## film of P6<sub>3</sub>/mmc Zr (10-10) on I4<sub>1</sub>/amd YVO<sub>4</sub> (110)
r²SCAN+rVV10 with HSE06 band edges results
remark: this method failed a lab check: a barrier's change between two metals on one substrate
Schottky barrier height for electrons: 0.322 eV
Schottky barrier height for holes: 4.13 eV

## Fm-3m TaC(100) on Cc BiScO3(010)
r²SCAN+rVV10 results
remark: this method failed a lab check: work of separation
work of separation: 2.11 J m-2

## P6<sub>3</sub>/mmc BN (0001)/P-3m1 La<sub>2</sub>O<sub>3</sub> (0001) heterostructure
r²SCAN+rVV10 with HSE06 band edges results
E<sub>v</sub>(film) - E<sub>v</sub>(substrate): 0.104 eV
E<sub>c</sub>(film) - E<sub>c</sub>(substrate): 0.347 eV

## F-43m AlAs (100)/I4/mcm SrS<sub>2</sub> (112)
r²SCAN+rVV10 results
work of separation: 1.08 J m-2
closest atomic contact across the interface: 2.26 angstrom
dipole potential step across the interface: 1.91 eV

## vertical ZrSSe/HfSe<sub>2</sub> heterostructure of monolayers
HSE06 with r²SCAN's spin-orbit shift results
calculated bandgap of the bottom layer: 1.13 eV
calculated bandgap of the top layer: 1.38 eV

## rhombohedral LiCoO₂(0001) on anti-K2NiF4-type Ca₄Bi₂O(001)
r²SCAN+rVV10 with HSE06 band edges results
E<sub>v</sub>(film) - E<sub>v</sub>(substrate): -4.11 eV
E<sub>c</sub>(film) - E<sub>c</sub>(substrate): -0.780 eV

## AlN/Ga<sub>0.9375</sub>Al<sub>0.0625</sub>N heterojunction, strained to AlN (0001)
HSE06 + SOC results
remark: this method failed a lab check: barrier for holes
E<sub>v</sub>(first layer) - E<sub>v</sub>(second layer): -0.837 eV

## Rh(001) on ZrO2(101) (tetragonal zirconia structure)
r²SCAN+rVV10 with HSE06 band edges results
Schottky barrier height for electrons: 2.21 eV

## P2<sub>1</sub>/m PbTi<sub>3</sub>O<sub>7</sub> (001)/C2/m In<sub>2</sub>Si<sub>2</sub>O<sub>7</sub> (110)
r²SCAN+rVV10 results
work of separation: 1.13 J m-2
closest atomic contact across the interface: 1.94 angstrom
dipole potential step across the interface: -0.180 eV

## film of Pm-3m Sc<sub>3</sub>InN (110) on Pm-3m LaAlO<sub>3</sub> (110), lattice match 2
r²SCAN+rVV10 with HSE06 band edges results
remark: this method failed a lab check: a barrier's change between two metals on one substrate
Schottky barrier height for electrons: -0.0595 eV
Schottky barrier height for holes: 4.93 eV

## Im-3m Ir3Ge7(110) on F-43m CdS(110)
r²SCAN+rVV10 with HSE06 band edges results
remark: this method failed a lab check: a barrier's change between two metals on one substrate
Schottky barrier height for electrons: 0.169 eV
Schottky barrier height for holes: 1.94 eV

## P-3m1 HfSe<sub>2</sub> (0001)/Fm-3m Ba<sub>2</sub>MgWO<sub>6</sub> (111) heterostructure
r²SCAN+rVV10 with HSE06 band edges results
E<sub>v</sub>(film) - E<sub>v</sub>(substrate): -0.0561 eV
E<sub>c</sub>(film) - E<sub>c</sub>(substrate): -3.35 eV

## Pm-3m Na<sub>3</sub>OCl (100)/Aea2 Si<sub>2</sub>CN<sub>4</sub> (100) heterostructure
r²SCAN+rVV10 with HSE06 band edges results
E<sub>v</sub>(film) - E<sub>v</sub>(substrate): 0.354 eV
E<sub>c</sub>(film) - E<sub>c</sub>(substrate): -1.75 eV

## Pbcn Mo<sub>2</sub>C (010)/Fmmm Cs<sub>2</sub>P<sub>3</sub> (001)
r²SCAN+rVV10 results
closest atomic contact across the interface: 3.37 angstrom
dipole potential step across the interface: 2.94 eV

## I4/mcm Hf<sub>2</sub>Si (001)/Fm-3m TiN (100)
r²SCAN+rVV10 results
work of separation: 3.36 J m-2
closest atomic contact across the interface: 2.21 angstrom
ΔΦ (film relative to the substrate): 1.40 eV

## Na/BeTe (001) interface
r2SCAN results
specific interfacial energy: -1.80 J m-2

## monolayer WS2 on Al(110)
r²SCAN+rVV10 with HSE06 band edges results
remark: this method failed a lab check: a barrier's change between two contacts, against spectra
Schottky barrier height for electrons: 0.333 eV
Schottky barrier height for holes: 1.73 eV

## film of C2/m TaAs<sub>2</sub> (100) on Fm-3m SrF<sub>2</sub> (111)
r²SCAN+rVV10 with HSE06 band edges results
remark: this method failed a lab check: a barrier's change between two metals on one substrate
Schottky barrier height for electrons: 2.96 eV
Schottky barrier height for holes: 6.11 eV

## tetragonal Ni<sub>3</sub>P [I-4, no. 82]
r2SCAN results
ρ: 8.08 g/cm3
energy relative to competing phases: -16 meV atom⁻¹
cohesive energy: 4.77 eV atom⁻¹
DOS at E<sub>F</sub>: 0.54 per eV per atom
experiment: density 7.66 g/cm³ (X-ray)

## film of P4/mmm MnPt (001) on P-43m Cu<sub>3</sub>NbS<sub>4</sub> (100)
r²SCAN+rVV10 with HSE06 band edges results
remark: this method failed a lab check: a barrier's change between two metals on one substrate
Schottky barrier height for electrons: 0.863 eV
Schottky barrier height for holes: 1.72 eV

## LiPd2Pt [Cmmm]
r2SCAN results
ρ: 12.03 g/cm3
energy relative to competing phases: -11 meV atom⁻¹
cohesive energy: 4.24 eV atom⁻¹
DOS at E<sub>F</sub>: 0.81 per eV per atom

## Fm-3m TmN (100)/P6<sub>3</sub>/mmc WSe<sub>2</sub> (0001) heterostructure
r²SCAN+rVV10 with HSE06 band edges results
remark: 4f levels left out
E<sub>v</sub>(film) - E<sub>v</sub>(substrate): 0.737 eV
E<sub>c</sub>(film) - E<sub>c</sub>(substrate): 0.256 eV

## Fm-3m Al(110) on C2/c SrAl4O7(001)
r²SCAN+rVV10 with HSE06 band edges results
remark: this method failed a lab check: a barrier's change between two metals on one substrate
Schottky barrier height for electrons: 1.61 eV
Schottky barrier height for holes: 3.99 eV

## Cmcm BaZnOS (010)/P4mm BaTiO<sub>3</sub> (100)
r²SCAN+rVV10 results
work of separation: 0.634 J m-2
closest atomic contact across the interface: 2.58 angstrom
dipole potential step across the interface: -0.397 eV